Computed values

Q: What does DFT (r2SCAN) give for Y2TiO5 [Cmc21]?
A: The mean atomic volume is 14.6 A^3/atom.

Q: What does hybrid DFT (HSE06) give for trigonal Sn2Sb2Te4S [#164]?
A: The mean atomic volume is 31.6 A^3/atom.